Calculated properties

## Ti6In2N (P-3m1)
WC results
DOS within ~0.2 eV of EF: 1.236 states/eV per atom

## Zn2HgCdTe3Se (Cm)
r²SCAN results
directionally averaged hole effective mass (harmonic mean): 0.161 mₑ
Γ-point frequency of the computational cell's topmost phonon branch: 181.9 1/cm
enthalpy of mixing ΔH_mix from the P-42m end members CdHgZn2Se4 and CdHgZn2Te4: 12.61 meV per atom

## Rb2TeO2F4 (I4/m)
r²SCAN results
remark: doubtful
directionally averaged hole effective mass (harmonic mean): 6.338 mₑ

## TiHf2S4Se2 (Cm)
HSE06+D3(BJ) results
lowest ω_opt(Γ) (< 0 if imaginary): 59.07 1/cm

## CsScGeBr6 (P312), +4.5% shear strain between [11-20] and [0001]
r2SCAN+D3(BJ) results
elastic strain energy: 1.389 meV per atom
shearing stress: 0.246 GPa

## Rh2TaHf (P-1)
HSE06 results
theoretical energy gap: 0.00 eV

## TiZrTe4 (P2/m), under uniaxial strain of -2% in the [001] direction
HSE06+D3(BJ) results
theoretical energy gap: 0.00 eV

## full-Heusler AlCo2Mn
r2SCAN-L results
theoretical energy gap: 0.00 eV

## Pt5NiSi3 (Amm2)
PBEsol results
DOS within ~0.2 eV of EF: 0.219 states/eV per atom
Voigt–Reuss–Hill shear modulus: 58.31 GPa
E_Hill: 161.0 GPa
Poisson's ratio (Voigt–Reuss–Hill average): 0.380
longitudinal wave speed cL in a polycrystal: 4.495 km/s
polycrystalline shear wave velocity: 1.976 km/s

## NaEu4Ba (P4/mmm)
PBEsol results
lowest ω_opt(Γ) (< 0 if imaginary): 28.37 1/cm

## rhombohedral LaAlO3 (R-3c), +2.4% uniaxial strain along [1-100]
r²SCAN results
mean transverse normal strain: -0.531 %

## Ga2ZnSiAs3P (Cm)
r²SCAN results
mean atomic volume: 21.4 A^3/atom

## CaSrNI (P-6m2)
r²SCAN results
electron effective mass m*: 0.67 mₑ

## Y2TeSeF2 (C2/m)
PBEsol results
bulk modulus: 67 GPa

## Co2YP2 (I4/mmm)
PET-OMat-S (machine-learned potential) results
Voigt–Reuss–Hill shear modulus: 96.15 GPa
E_Hill: 238.1 GPa
elastic modulus C11: 279.8 GPa
elastic modulus C12: 77.62 GPa
elastic modulus C13: 102.0 GPa
elastic modulus C33: 239.9 GPa

## Zn4Cu6VTa (I4/mmm), strained +2.4% in shear between [110] and [001]
HISS results
remark: doubtful: it relaxed to a cell whose proportions differ from the given one's by over 8%
theoretical energy gap: 0.00 eV

## PdLaP (F-43m)
PBEsol results
remark: doubtful
static k value: 19.6

## copper indium selenide (CuInSe2) (P3m1)
HSE06 results
remark: doubtful: it includes the strain energy of another functional's geometry
ΔE (vs. I-42d phase): 76.17 meV per atom

## Ga2Ru3Mn (P-3m1)
WC results
remark: doubtful: it includes the strain energy of another functional's geometry
formation energy: -0.24 eV atom⁻¹

## Mg2SiGeSb4 (I-4)
HSE06 results
mean atomic volume: 30.7 A^3/atom

## AlGaP2 (C2/m), P = 0.5 GPa
r²SCAN results
remark: doubtful
static k value: 11.4

## MoRh2Al (P4/mmm)
PBEsol results
ρ × λ parallel to the c axis: 14.99 10⁻¹⁶ Ω m²
Poisson's ratio (Voigt–Reuss–Hill average): 0.262
longitudinal wave speed cL in a polycrystal: 6.665 km/s
polycrystalline shear wave velocity: 3.787 km/s
elastic Debye temperature θD: 523.9 K

## Na2Cd2F4BrCl (I4mm)
r²SCAN results
electron effective mass m*: 0.42 mₑ

## rock salt indium(II) telluride
HISS results
DOS within ~0.2 eV of EF: 0.440 states/eV per atom
Fermi velocity averaged over the Fermi surface: 10.18 10⁵ m/s

## Cd2HgZnS4 (Pmm2)
r2SCAN0+SOC results
theoretical energy gap: 2.67 eV

## Li2NaF3 (Immm)
mBEEF results
formation energy: -3.09 eV atom⁻¹

## MnV3 (Cmmm)
PET-OMat-S (machine-learned potential) results
formation energy: -0.10 eV atom⁻¹

## Pb2GaNbO6 (P4/mmm)
PBEsol results
directionally averaged hole effective mass (harmonic mean): 0.461 mₑ
Voigt–Reuss–Hill shear modulus: 92.37 GPa
E_Hill: 236.4 GPa
elastic modulus C11: 326.8 GPa
elastic modulus C12: 111.7 GPa

## Cd2HgSeTe2 (Cm), +1.12% shear strain between [001] and [010]
HSE06 results
theoretical energy gap: 0.83 eV

## GaAlBaPo4 (I222)
MS0 results
electron effective mass m*: 0.24 mₑ

## indium(II) sulfide (InS) (R3m)
r2SCAN+D3(BJ) results
density ρ: 4.620 g/cc
mean NN distance: 2.521 Å
lattice constant a: 3.872 Å
unit cell dimension c: 24.40 Å
average nearest-neighbor distance at the 3-coordinate S site: 2.521 Å
experimental value: InS (Pnnm): density 5.18 g/cm³

## Ta3Al2Si4 (C2)
PBEsol results
bulk modulus: 177 GPa